* Cu, (1 1 1) surface plane, 6.2 Å film: DFT (PBE) (remark: doubtful) density of states within about 0.2 eV of the Fermi level 0.350 states/eV per atom
* CoIrSi4 (space group R-3m), (11-20) surface plane, 7.8 Å film: DFT (PBE) density of states within about 0.2 eV of the Fermi level 0.515 states/eV per atom